DFT results

ICl3 in P-1; r²SCAN+rVV10; heat of formation -0.35 eV atom⁻¹; vs observed: formation enthalpy -88.28 kJ/mol (298 K)
Y2MgAl2 in Cmmm; r2SCAN; heat of formation -0.39 eV atom⁻¹
Ca3SbO6 in C2/m; r2SCAN; heat of formation -2.51 eV atom⁻¹
SrYMg2Au4 in R-3m; r2SCAN; heat of formation -0.73 eV atom⁻¹
FrAs2Se4 in P-1; r²SCAN+rVV10; heat of formation -0.46 eV atom⁻¹
BaYAgS3 in C2/m; r²SCAN+rVV10; heat of formation -1.91 eV atom⁻¹
C9H11FN2O5 in P21; r²SCAN+rVV10; heat of formation -0.50 eV atom⁻¹
Sc4RhAl3 in P4/mmm; r2SCAN; heat of formation -0.62 eV atom⁻¹
NaTlMnBr6 in P312; r²SCAN+U+rVV10; heat of formation -1.01 eV atom⁻¹
Ba2Ag4Zn3Al in P-4m2; r2SCAN; heat of formation -0.20 eV atom⁻¹
HfCuZn2 in Cmcm; r2SCAN; heat of formation -0.22 eV atom⁻¹
Ca2PbSi3O9 in P-1; r2SCAN; heat of formation -2.98 eV atom⁻¹
CaLa5Te8 in I-4; r²SCAN+rVV10; heat of formation -1.87 eV atom⁻¹
CaPtZn in Cmcm; r2SCAN; heat of formation -0.81 eV atom⁻¹
Cu2MgO4 in Fd-3m; r2SCAN; heat of formation -1.27 eV atom⁻¹
Na4Ge2Te5 in P-1; r²SCAN+rVV10; heat of formation -0.70 eV atom⁻¹
Mg4VN4 in P-1; r2SCAN; heat of formation -1.00 eV atom⁻¹
ScRuIrIn in Pmmm; r2SCAN; heat of formation -0.56 eV atom⁻¹
SiC6N4H8F6 in Cmmm; r²SCAN+rVV10; heat of formation -1.01 eV atom⁻¹
CaPt5Ga2 in Immm; r2SCAN; heat of formation -0.75 eV atom⁻¹
C3H19NNa2O12P2 in P-1; r²SCAN+rVV10; heat of formation -1.14 eV atom⁻¹
LaScPt2Zn in I-4m2; r2SCAN; heat of formation -1.07 eV atom⁻¹
TiCr in P21/m; r2SCAN; heat of formation 0.08 eV atom⁻¹
Cr2PdPt5 in Pbam; r2SCAN; heat of formation -0.31 eV atom⁻¹